Calculated properties

[r²SCAN+rVV10] Yb6Ga2As2Se5 (R-3m): modulus of rigidity = 44 GPa, elastic modulus = 105 GPa
[r2SCAN meta-GGA] LaPt2Si (I4_1/amd), (101)-oriented surface: E_vac − E_F = 3.2 eV
[the study of doping limits (r²SCAN, against HSE06's band edges)] CuGa2O2(AsO4) (C2/c): n-type doping limit (E_CBM − E_F) = 0.76 eV
[r2SCAN meta-GGA] GeIrSe (P2_1/c): mass density = 10.50 g/cm^3, E_compound − E_competing phases = -41 meV per atom, E_coh per atom = 5.01 eV/atom
[r²SCAN+rVV10] TlGeCl3 (P2_12_12_1): average volume per atom = 28 Å³ per atom
[r2SCAN meta-GGA] L12 triiron aluminide, interstitial H (H_i): single-atom hydrogen binding energy in the host = 0.13 eV, relaxation volume Ω_rel of an interstitial hydrogen atom = 2.0 Å3, ΔM_tot of the cell on adding one H atom = -0.14 Bohr magnetons, loss of net moment upon insertion of a single hydrogen atom = 0.14 Bohr magnetons
[r²SCAN+U] Sr5Cu2O8 (I4/mmm): mass density = 5.42 g/cm^3, E_compound − E_competing phases = 39 meV per atom
[r²SCAN+rVV10] CsCuHfTe3 (Cmcm), (010) surface: surface energy = 0.3 J m-2
[HSE06+TS (on r²SCAN+rVV10's structures)] WSi2N4 (R3m), scheme: MBD-FI, parts: layers: interlayer binding energy at the HSE06+TS level = 49.4 meV/Å^2
[learned potential, on a structure that it relaxed and DFT didn't] AgBi5Ta4O18 (Cm), (010)-oriented surface, slab: large: CO adsorption energy from a machine learning potential (structure relaxed with that potential, not DFT) = -0.30 eV
[r2SCAN meta-GGA] TiTc2N4 (Pnnm): average volume per atom = 10 Å³ per atom
[the study of adsorption in HSE06 (starting from r²SCAN's structures)] AgTiTaO5 (C2/m), (001) surface, slab: large: HSE06 adsorption energy of CO = -0.23 eV
[r2SCAN meta-GGA] GaB26As27 (F-43m): bulk elastic modulus = 137 GPa
[r2SCAN meta-GGA] orthorhombic SBTi: bulk elastic modulus = 88 GPa
[r²SCAN+rVV10] YGeTe (P-3m1), non-spin-polarized: mass density = 5.58 g/cm^3, E_coh per atom = 4.61 eV/atom, total DOS at the Fermi energy = 0.191 per eV per atom
[r2SCAN meta-GGA] Mg14Rh6IrCu21 (R-3): modulus of rigidity = 49 GPa, elastic modulus = 129 GPa
[r2SCAN meta-GGA] Ca2NiSi3 (Fddd): modulus of rigidity = 52 GPa, elastic modulus = 127 GPa
[r2SCAN meta-GGA] tetragonal spinel ferrous chromite, (101)-oriented surface: surface energy = 1.5 J m-2
[r2SCAN meta-GGA] rock-salt YTe (Fm-3m): formation energy from the elements = -1.5 eV/atom
[G0W0@r²SCAN] Cs3RbTlAl3S8 (C2), start: r²SCAN: minimum direct G0W0 band gap (r2SCAN starting point) = 4.16 eV, E_g,dir − E_g (G0W0 on r2SCAN) = 0.00 eV
[r²SCAN+rVV10] Y4ScN5 (C2/m), (31-2)-oriented surface: ionization potential (IP) = 3.4 eV
[r2SCAN meta-GGA] Ba3Ca2Ge3 (Cmcm), (010) surface: surface energy = 0.5 J m-2
[r²SCAN+rVV10] Rb2TeSe3 (P2_1/c): computed energy band gap = 1.9 eV
[r²SCAN+U+rVV10] sodium ferrate(VI) (Cmcm): average volume per atom = 13 Å³ per atom
[r2SCAN meta-GGA] Zn2AlPN4 (I-4): computed smallest direct band-gap energy E_g,dir = 3.96 eV
[DFT (PBEsol)] zirconium(III) nitride (P6_3/mmc): bulk elastic modulus = 267 GPa [lab value: ZrN (Fm-3m): bulk modulus 248 GPa]
[HSE06 hybrid DFT] Ba2Sr2GeTe2 (Fdd2): computed smallest direct band-gap energy E_g,dir = 1.27 eV, computed E_g^SOC = 1.23 eV
[r2SCAN meta-GGA] Sr8Al12SbO24I (P-43m), (221)-oriented surface (remark: perhaps lowered by a distortion): surface energy = 1.2 J m-2
[r2SCAN meta-GGA] LiAgSc2O4 (P-3m1): average volume per atom = 12 Å³ per atom
[r2SCAN meta-GGA] Ti2GeSi3 (Pmmn), (001) surface (remark: on the Ti side of (001), with the saddle 0.09 eV below the gas): r2SCAN activation energy for H2O dissociation from the gas phase = 0.00 eV
[r2SCAN meta-GGA] YBO3 (R-3c): mass density = 4.13 g/cm^3, E_compound − E_competing phases = 32 meV per atom, E_coh per atom = 7.11 eV/atom
[r2SCAN meta-GGA] Cu4Pd12Se3S4 (I-43m): average volume per atom = 16 Å³ per atom